Simulation summary

InGa2PSb2 (Imm2), +2.4% uniaxial strain along [100], other dimensions held by DFT-PBEsol => energy relative to the unstrained cell 4.517 meV/atom, uniaxial stress, positive in tension 2.244 GPa
O13Ta6 (C2/m, monoclinic), +2.4% biaxial strain parallel to (001) by SevenNet-0 (machine-learned potential) => energy relative to the unstrained cell 10.64 meV/atom, mean in-plane stress, positive in tension 6.022 GPa
SnSiGe (Cm), +1.6% biaxial strain in the (100) plane, other dimensions held by GFN1-xTB (tight binding) => energy relative to the unstrained cell 6.531 meV/atom, mean in-plane stress, positive in tension 2.384 GPa
LaO3Sc (C2/m, monoclinic), -0.5% biaxial strain parallel to (100) by MACE-MPA-0 (machine-learned potential) => energy relative to the unstrained cell 0.497 meV/atom, mean in-plane stress, positive in tension -0.966 GPa
Ag3Au (Cmmm, orthorhombic), -1.5% [001] uniaxial strain by PET-OMat-S (machine-learned potential) => energy relative to the unstrained cell 0.749 meV/atom, uniaxial stress, positive in tension -0.918 GPa
reidite (ZrSiO4) (I41/a), -0.5% biaxial strain in the (001) plane by SevenNet-0+D3(BJ) (machine-learned potential) => energy relative to the unstrained cell 0.666 meV/atom, mean in-plane stress, positive in tension -2.146 GPa
HfTaC2 (Cm), -3% biaxial strain in the (001) plane by DFT (r2SCAN) (remark: doubtful) => energy relative to the unstrained cell 48.67 meV/atom
CoNiSi4 (R-3m, rhombohedral), +1% biaxial strain parallel to (0001) by GFN1-xTB (tight binding) => energy relative to the unstrained cell 1.803 meV/atom, mean in-plane stress, positive in tension 1.885 GPa
GaInP2 (P3m1, trigonal), -3% [1-100] uniaxial strain by PET-MAD-S 1.6 (machine-learned potential) => energy relative to the unstrained cell 6.683 meV/atom, uniaxial stress, positive in tension -3.085 GPa
CSi4 (Cm, monoclinic), +1% biaxial strain parallel to (0001) by PET-OMAD-S (machine-learned potential) => energy relative to the unstrained cell 1.907 meV/atom, mean in-plane stress, positive in tension 1.903 GPa
AgF6FeK2 (Fm-3m, cubic), +2% [111] uniaxial strain by CHGNet 0.3.0 (machine-learned potential) (remark: not the ground state) => energy relative to the unstrained cell 0.038 meV/atom, uniaxial stress, positive in tension -0.013 GPa
Hf2S2Se4Zr, ultrathin sheet, +1.5% in-plane uniaxial strain perpendicular to the shortest lattice vector by CHGNet 0.3.0 (machine-learned potential) => energy relative to the unstrained cell 0.743 meV/atom, uniaxial stress, positive in tension 0.374 N/m
AlGaIn6N8 (P3m1, trigonal), -4.5% strain along [0001], no Poisson relaxation by GFN1-xTB (tight binding) => energy relative to the unstrained cell 15.46 meV/atom, uniaxial stress, positive in tension -6.999 GPa
ice VIII (H2O), -1% biaxial strain parallel to (001) by PBE+D3(BJ) => energy relative to the unstrained cell 0.521 meV/atom, mean in-plane stress, positive in tension -0.599 GPa
GeSi7 (R3m), -2.25% biaxial strain in the (0001) plane, other dimensions held by Tersoff (force field) => energy relative to the unstrained cell 15.86 meV/atom, mean in-plane stress, positive in tension -5.818 GPa
AlAs4Ga3 (Amm2, orthorhombic), -3% [001] uniaxial strain by PET-OMat-S+D3(BJ) (machine-learned potential) => energy relative to the unstrained cell 4.292 meV/atom, uniaxial stress, positive in tension -1.919 GPa
Ge3N8Si3 (C2, monoclinic), -0.5% [100] uniaxial strain by PET-MAD-S 1.6 (machine-learned potential) => energy relative to the unstrained cell 0.284 meV/atom, uniaxial stress, positive in tension -1.765 GPa
GeHfTe4 (Cmc2_1, orthorhombic), -0.75% biaxial strain parallel to (010) by rev-vdW-DF2 => energy relative to the unstrained cell 0.853 meV/atom, mean in-plane stress, positive in tension -0.609 GPa
AgNbO3 (Cmcm), -0.5% uniaxial strain along [001] by DFT-PBEsol => energy relative to the unstrained cell 0.341 meV/atom, uniaxial stress, positive in tension -1.515 GPa
CN2Ti3 (C2/m, monoclinic), -1% biaxial strain parallel to (001) by PET-OMat-S (machine-learned potential) => energy relative to the unstrained cell 3.339 meV/atom, mean in-plane stress, positive in tension -5.542 GPa
AsGaInP (Pm, monoclinic), under biaxial strain of +2.4% in the (100) plane, other dimensions fixed by optB88-vdW => energy relative to the unstrained cell 10.74 meV/atom, mean in-plane stress, positive in tension 2.732 GPa
AgPd (P3m1, trigonal), under biaxial strain of +2.4% in the (11-20) plane, other dimensions fixed by PET-OMat-S (machine-learned potential) => energy relative to the unstrained cell 14.70 meV/atom, mean in-plane stress, positive in tension 5.564 GPa
HfN3NbTi (I4mm, tetragonal), +0.5% [110] uniaxial strain by SevenNet-l3i5 (machine-learned potential) => energy relative to the unstrained cell 0.338 meV/atom, uniaxial stress, positive in tension 1.946 GPa
Ge4SSeTe2 (Pm, monoclinic), under biaxial strain of -2.4% in the (001) plane, other dimensions fixed by optB88-vdW => energy relative to the unstrained cell 9.207 meV/atom, mean in-plane stress, positive in tension -2.339 GPa